First-principles data

Crystal  Space group  Case  Theory  Cell volume per atom [Å3/atom]
Fe3Pt2Ni5  P3m1, trigonal  -  PBEsol  11.9
Ag2ZnSiSe2Te2  C2, monoclinic  +1% uniaxial strain along [100]  PBEsol  26.1
NbMoCo4  F-43m, cubic  -  vdW-DF2  13.1
Sr4Zr3O10  I4/mmm, tetragonal  -  rigid-ion Morse (force field)  15.0